- Sr2Ca3O(O2)4 (C2/m, no. 12): r2SCAN formation energy -2.23 eV/atom
- Li2BeO2 (P21/c, no. 14): r2SCAN formation energy -2.38 eV/atom
- CsHf2Te3Se (P21/m): r2SCAN+rVV10 formation energy -1.19 eV/atom
- MgZnGa2Al2Te2Se6 (P2, no. 3): r2SCAN+rVV10 formation energy -0.86 eV/atom
- Cs3Cu6Ti2ReTe4Se8 (P1): r2SCAN formation energy -0.73 eV/atom
- LiAlB8 (Pmn21, no. 31): r2SCAN formation energy -0.13 eV/atom
- PbLa3W6O24 (P1, no. 1): HSE06 formation energy -2.44 eV/atom
- Cu16In8Al8GeS31 (P1, no. 1): r2SCANh formation energy -0.80 eV/atom
- HfFeAs (Pnma, no. 62): r2SCAN formation energy -0.66 eV/atom
- LaPd4As2 (P42/mnm, no. 136): r2SCAN formation energy -0.83 eV/atom
- NaW4Si8N16 (P-6m2, no. 187): r2SCAN formation energy -1.04 eV/atom
- Y3Ni8Ge8 (P4/mmm, no. 123): r2SCAN formation energy -0.56 eV/atom